1. AlAs (space group P42/mnm, #136): PET-OMAD-S (machine-learned potential) shear modulus (Hill average) 16.89 GPa, Young's modulus (Hill average) 46.44 GPa, elastic constant C11 68.25 GPa, elastic constant C12 63.25 GPa, elastic constant C13 42.80 GPa, elastic constant C33 130.5 GPa [experimental value: AlAs (F-43m): shear modulus 44 GPa, Young's modulus 116 GPa]
2. LiSc3Pd4 (space group Im-3m): PET-OMAD-S (machine-learned potential) shear modulus (Hill average) 28.62 GPa, Young's modulus (Hill average) 78.52 GPa, highest zone-centre vibration of the computed cell 334.6 cm⁻¹, energy of mixing from ScPd and LiPd in the Pm-3m structure -23.63 meV/atom, Poisson's ratio (Hill average) 0.372, longitudinal speed of sound in a polycrystal 4.430 km/s
3. Cd2HgZnSe4 (space group Cm, #8): Stillinger-Weber (force field) shear modulus (Hill average) 27.43 GPa, Young's modulus (Hill average) 70.82 GPa, Poisson's ratio (Hill average) 0.291, longitudinal speed of sound in a polycrystal 3.837 km/s, transverse speed of sound in a polycrystal 2.083 km/s, elastic Debye temperature 232.1 K
4. Zn2SnGeAs4 (space group I-4, #82): PET-OMat-S (machine-learned potential) shear modulus (Hill average) 32.65 GPa, Young's modulus (Hill average) 81.63 GPa, elastic constant C11 82.44 GPa, elastic constant C12 40.07 GPa, elastic constant C13 40.00 GPa, elastic constant C33 84.94 GPa
5. RbKNaAs (space group F-43m): DFT (LDA) shear modulus (Hill average) 9.48 GPa, Young's modulus (Hill average) 24.98 GPa, elastic constant C11 36.46 GPa, elastic constant C12 15.86 GPa, elastic constant C44 8.98 GPa
6. LiRhSe2 (space group P-3m1, #164): PET-OMat-S (machine-learned potential) shear modulus (Hill average) 29.14 GPa, Young's modulus (Hill average) 74.25 GPa, elastic constant C11 124.6 GPa, elastic constant C12 42.25 GPa, elastic constant C13 36.11 GPa, elastic constant C33 55.95 GPa
7. NiRu2 (space group P-3m1, #164): SevenNet-l3i5 (machine-learned potential) shear modulus (Hill average) 89.20 GPa, Young's modulus (Hill average) 234.9 GPa, elastic constant C11 346.5 GPa, elastic constant C12 163.3 GPa, elastic constant C13 116.3 GPa, elastic constant C33 441.1 GPa
8. Mg2Cd3Te5 (space group I-4m2, #119): DFT-PBEsol shear modulus (Hill average) 12.98 GPa, Young's modulus (Hill average) 35.09 GPa, elastic constant C11 61.06 GPa, elastic constant C12 23.97 GPa, elastic constant C13 33.89 GPa
9. NiAu2 (space group I4/mmm, #139): DFT-PBEsol shear modulus (Hill average) 36.83 GPa, Young's modulus (Hill average) 103.7 GPa, elastic constant C11 219.1 GPa, elastic constant C12 169.7 GPa, elastic constant C13 178.7 GPa, elastic constant C33 193.8 GPa
10. Zn4Cd2Te5Se (space group Cm, #8): PET-MAD-S 1.6 (machine-learned potential) shear modulus (Hill average) 19.75 GPa, Young's modulus (Hill average) 51.67 GPa, highest zone-centre vibration of the computed cell 190.2 cm⁻¹, energy of mixing from Cd6Te5Se and Zn6Te5Se in the Cm structure 12.05 meV/atom, Poisson's ratio (Hill average) 0.308, longitudinal speed of sound in a polycrystal 3.557 km/s
11. K2Ca2PAs (space group P4mm): PET-OMat-S (machine-learned potential) shear modulus (Hill average) 10.66 GPa, Young's modulus (Hill average) 27.62 GPa, elastic constant C11 45.45 GPa, elastic constant C12 4.52 GPa, elastic constant C13 16.25 GPa, elastic constant C33 37.98 GPa
12. CaAg2Se2 (space group P-3m1, #164): PET-OMAD-S (machine-learned potential) shear modulus (Hill average) 20.96 GPa, Young's modulus (Hill average) 55.98 GPa, elastic constant C11 89.48 GPa, elastic constant C12 46.31 GPa, elastic constant C13 40.06 GPa, elastic constant C33 80.33 GPa
13. BaCaBO3F (space group P-6): SevenNet-l3i5 (machine-learned potential) shear modulus (Hill average) 27.41 GPa, Young's modulus (Hill average) 72.60 GPa, elastic constant C11 93.46 GPa, elastic constant C12 54.56 GPa, elastic constant C13 44.05 GPa, elastic constant C33 157.2 GPa
14. Ba2CdBi2 (space group Cmc21, #36): PET-OMat-S (machine-learned potential) shear modulus (Hill average) 13.40 GPa, Young's modulus (Hill average) 34.07 GPa, Poisson's ratio (Hill average) 0.271, longitudinal speed of sound in a polycrystal 2.570 km/s, transverse speed of sound in a polycrystal 1.440 km/s, elastic Debye temperature 137.9 K
15. Lu4O (space group Pm-3m): MACE-MPA-0 (machine-learned potential) shear modulus (Hill average) 27.67 GPa, Young's modulus (Hill average) 72.06 GPa, elastic constant C11 76.64 GPa, elastic constant C12 52.83 GPa, elastic constant C44 48.10 GPa, Poisson's ratio (Hill average) 0.302
16. Sc3NiAl5 (space group P-62m, #189): SevenNet-0 (machine-learned potential) shear modulus (Hill average) 35.30 GPa, Young's modulus (Hill average) 93.89 GPa, elastic constant C11 137.6 GPa, elastic constant C12 74.50 GPa, elastic constant C13 71.26 GPa, elastic constant C33 120.7 GPa
17. Sb4Se4I3Cl (space group Cm, #8): MACE-MPA-0+D3(BJ) (machine-learned potential) shear modulus (Hill average) 10.07 GPa, Young's modulus (Hill average) 25.46 GPa, highest zone-centre vibration of the computed cell 218.5 cm⁻¹, energy of mixing from SbSeCl and SbSeI in the R-3m structure 5.656 meV/atom, Poisson's ratio (Hill average) 0.264
18. Ba2AlNbO6 (space group Fm-3m, #225): DFT-r2SCAN shear modulus (Hill average) 105.7 GPa, Young's modulus (Hill average) 264.2 GPa, elastic constant C11 272.2 GPa, elastic constant C12 127.8 GPa, elastic constant C44 136.5 GPa, highest zone-centre vibration of the computed cell 762.1 cm⁻¹
19. AgIn2PS2 (space group I-4m2, #119): MACE-MPA-0 (machine-learned potential) shear modulus (Hill average) 16.55 GPa, Young's modulus (Hill average) 45.13 GPa, elastic constant C11 88.23 GPa, elastic constant C12 30.36 GPa, elastic constant C13 48.28 GPa, elastic constant C33 65.85 GPa
20. TaW7 (space group P4/mmm, #123): DFT-PBEsol shear modulus (Hill average) 148.4 GPa, Young's modulus (Hill average) 383.9 GPa, elastic constant C11 499.8 GPa, elastic constant C12 234.9 GPa, elastic constant C13 197.0 GPa, elastic constant C33 527.6 GPa
21. KSrSb (space group P4/nmm, #129): PET-OMat-S (machine-learned potential) shear modulus (Hill average) 5.70 GPa, Young's modulus (Hill average) 15.22 GPa, elastic constant C11 28.84 GPa, elastic constant C12 3.28 GPa, elastic constant C13 11.91 GPa, elastic constant C33 28.06 GPa
22. Ba2PtSe (space group R-3m): PET-MAD-S 1.6+D3(BJ) (machine-learned potential) shear modulus (Hill average) 23.17 GPa, Young's modulus (Hill average) 58.55 GPa, elastic constant C11 68.71 GPa, elastic constant C12 22.78 GPa, elastic constant C13 30.29 GPa, elastic constant C33 67.54 GPa
23. AlPOS3 (space group P1, #1): MACE-MPA-0 (machine-learned potential) shear modulus (Hill average) 16.83 GPa, Young's modulus (Hill average) 40.81 GPa, Poisson's ratio (Hill average) 0.212, longitudinal speed of sound in a polycrystal 4.608 km/s, transverse speed of sound in a polycrystal 2.785 km/s, elastic Debye temperature 328.6 K
24. Ta2CO (space group P4/mmm, #123): MACE-MPA-0 (machine-learned potential) shear modulus (Hill average) 128.9 GPa, Young's modulus (Hill average) 349.9 GPa, elastic constant C11 550.6 GPa, elastic constant C12 363.3 GPa, elastic constant C13 273.3 GPa, elastic constant C33 762.3 GPa
25. ZnSiS3 (space group R-3): SevenNet-l3i5 (machine-learned potential) shear modulus (Hill average) 13.53 GPa, Young's modulus (Hill average) 35.21 GPa, elastic constant C11 141.9 GPa, elastic constant C12 63.51 GPa, elastic constant C13 2.82 GPa, elastic constant C33 11.41 GPa
26. Ga2In3As3Sb2 (space group Imm2, #44): PET-MAD-S 1.6 (machine-learned potential) shear modulus (Hill average) 27.06 GPa, Young's modulus (Hill average) 69.22 GPa, Poisson's ratio (Hill average) 0.279, Vickers hardness (empirical estimate) 4.086 GPa, longitudinal speed of sound in a polycrystal 3.992 km/s, transverse speed of sound in a polycrystal 2.210 km/s
27. ScHf4 (space group I4/m, #87): PET-OMAD-S (machine-learned potential) shear modulus (Hill average) 35.66 GPa, Young's modulus (Hill average) 95.65 GPa, elastic constant C11 135.1 GPa, elastic constant C12 77.42 GPa, elastic constant C13 88.75 GPa, elastic constant C33 123.4 GPa
28. Pt10CuNi (space group Imm2): PET-OMat-S (machine-learned potential) shear modulus (Hill average) 45.92 GPa, Young's modulus (Hill average) 128.9 GPa, highest zone-centre vibration of the computed cell 183.8 cm⁻¹, energy of mixing from Pt5Ni and Pt5Cu in the P-62m structure -0.133 meV/atom, Poisson's ratio (Hill average) 0.404, longitudinal speed of sound in a polycrystal 3.876 km/s
29. ZrV5 (space group Cmmm, #65): PET-OMat-S (machine-learned potential) shear modulus (Hill average) 22.06 GPa, Young's modulus (Hill average) 62.81 GPa, Poisson's ratio (Hill average) 0.424, longitudinal speed of sound in a polycrystal 5.117 km/s, transverse speed of sound in a polycrystal 1.861 km/s, elastic Debye temperature 254.9 K
30. TaRuIrAl (space group Pmmm, #47): PET-OMat-S (machine-learned potential) shear modulus (Hill average) 99.09 GPa, Young's modulus (Hill average) 260.6 GPa, Poisson's ratio (Hill average) 0.315, longitudinal speed of sound in a polycrystal 5.155 km/s, transverse speed of sound in a polycrystal 2.681 km/s, elastic Debye temperature 361.4 K
31. Rb2KIrO6 (space group Fm-3m, #225): DFT-PBEsol shear modulus (Hill average) 17.21 GPa, Young's modulus (Hill average) 45.26 GPa, elastic constant C11 92.38 GPa, elastic constant C12 14.94 GPa, elastic constant C44 9.29 GPa
32. Co2FePb (space group Fm-3m, #225): SevenNet-0 (machine-learned potential) shear modulus (Hill average) 22.96 GPa, Young's modulus (Hill average) 65.79 GPa, elastic constant C11 177.4 GPa, elastic constant C12 155.2 GPa, elastic constant C44 37.14 GPa, Poisson's ratio (Hill average) 0.433